| Formula | Symmetry | System | Theory | E_surf [J m-2] |
|---|---|---|---|---|
| Sc4Al2N3 | P-3m1 | (01-13) surface | r²SCAN | 1.12 |
| Rh9Ca3K2P7(10-10) surface | P-6, hexagonal | - | r2SCAN+rVV10 | 0.93 |